We ran PBEsol on CoCu3 in R-3m, #166 (remark: without LO-TO splitting) and found that its top zone-centre optical mode is 278 cm^-1.

When Hf3NbCN3 in Pmm2, #25 is calculated with PET-OMAD-S (machine-learned potential) (remark: without LO-TO splitting), the top zone-centre optical mode is 643 cm^-1.

We ran r²SCAN on MgAg2SiTe4 in I-42m (-3% biaxial strain in the (100) plane, other dimensions held) (remark: without LO-TO splitting) and found that its top zone-centre optical mode is 368 cm^-1.

We ran r²SCAN on CdZn3SeTe3 in R3m, #160 (8 GPa) (remark: without LO-TO splitting) and found that its top zone-centre optical mode is 255 cm^-1.

We ran PBEsol on Au3Sn6BiSb2 in C2/m, #12 (+0.75% [001] uniaxial strain) (remark: without LO-TO splitting) and found that its top zone-centre optical mode is 130 cm^-1.

We ran HSE06 on ilmenite-type NaMnCl3 (remark: without LO-TO splitting) and found that its top zone-centre optical mode is 236 cm^-1.

We ran PET-OMat-S (machine-learned potential) on V6NiPt in Pm-3 (on the lattice of Ta6NiPt) (remark: without LO-TO splitting) and found that its top zone-centre optical mode is 148 cm^-1.

We ran MACE-MPA-0 (machine-learned potential) on CdAl4P4Se in R3m, #160 (remark: without LO-TO splitting) and found that its top zone-centre optical mode is 427 cm^-1.

We ran PBEsol on Mg5PdIn in P4/mmm (remark: without LO-TO splitting) and found that its top zone-centre optical mode is 269 cm^-1.

We ran LDA on K2CdGeS4 in I-4, #82 (remark: without LO-TO splitting) and found that its top zone-centre optical mode is 384 cm^-1.

When IrCu3 in Pm-3m is calculated with SevenNet-0 (machine-learned potential) (remark: without LO-TO splitting), the top zone-centre optical mode is 244 cm^-1.

We ran PET-OMat-S (machine-learned potential) on ZrCuSn in P-6m2, #187 (remark: without LO-TO splitting) and found that its top zone-centre optical mode is 215 cm^-1.

When Hg3Zn2Te5 in I-4m2 is calculated with Stillinger-Weber (force field) (remark: without LO-TO splitting), the top zone-centre optical mode is 258 cm^-1.

When Rb2Na2MgZn3As4 in Fmm2, #42 is calculated with HSE06 (remark: without LO-TO splitting), the top zone-centre optical mode is 302 cm^-1.

When PbFe2I6 in C2/m, #12 (in the PbMn2I6 lattice) is calculated with rVV10 (remark: without LO-TO splitting), the top zone-centre optical mode is 146 cm^-1.

When SrPbF6 in R-3m, #166 is calculated with HSE06 (remark: without LO-TO splitting), the top zone-centre optical mode is 557 cm^-1.

We ran r²SCAN+rVV10 on NbPt2S6 in C2/m, #12 (remark: without LO-TO splitting) and found that its top zone-centre optical mode is 357 cm^-1.

We ran MACE-MPA-0 (machine-learned potential) on Nb11Os in Immm, #71 (remark: without LO-TO splitting) and found that its top zone-centre optical mode is 231 cm^-1.

We ran BEEF-vdW on La3RuZn2 in P4/mmm, #123 (remark: without LO-TO splitting) and found that its top zone-centre optical mode is 137 cm^-1.

We ran SevenNet-0 (machine-learned potential) on SrZn2 in P6/mmm, #191 (remark: without LO-TO splitting) and found that its top zone-centre optical mode is 112 cm^-1.

When Ba3Ga3Ge2SbO14 in P321, #150 is calculated with MACE-MPA-0 (machine-learned potential) (remark: without LO-TO splitting), the top zone-centre optical mode is 750 cm^-1.

We ran MACE-MPA-0 (machine-learned potential) on Ag2PbBr4 in C2/m, #12 ((010) plane strained biaxially by +1.5%) (remark: without LO-TO splitting) and found that its top zone-centre optical mode is 151 cm^-1.

We ran HSE06 on CoCuAl4 in R-3m (remark: without LO-TO splitting) and found that its top zone-centre optical mode is 331 cm^-1.

We ran PBEsol on Y2CuAu in Fm-3m, #225 (remark: without LO-TO splitting) and found that its top zone-centre optical mode is 164 cm^-1.